Simulation summary

Compound & Case & Theory & Remark & Net Pt growth per cycle (400 °C) [atoms/nm²] & Net Si growth per cycle (400 °C) [atoms/nm²] \\
\hline
thermal ALD of PtSi on Si-terminated PtSi(011) (axes b < a < c) from Pt(CH3)2(cod), then SiH2I2 & doses: 10 Pa for 2 s then 100 Pa for 10 s, with 5 s purges, cod: 1,5-cyclooctadiene & a mean-field microkinetic model on optB88-vdW//rev-vdW-DF2 (worse than guessing on published processes) & this model missed its lab check; growth from the precursor alone may be false; the model has no sink for the precursor's carbon, so any that stays limits growth; some by-products' volatility is assumed; saturation is unsure, as dense layers rebuild the surface; no growth of PtSi, with solid C favoured; that may be false, as this functional puts deposition too far uphill; not yet steady & 0.00 & 0.00 \\